PET-OMAD-S (machine-learned potential) run on Hf3CN2 (P-3m1) finished: shear modulus (Hill average) = 165.0 GPa, Young's modulus (Hill average) = 406.2 GPa, elastic constant C11 = 462.5 GPa, elastic constant C12 = 134.0 GPa, elastic constant C13 = 161.8 GPa, elastic constant C33 = 425.9 GPa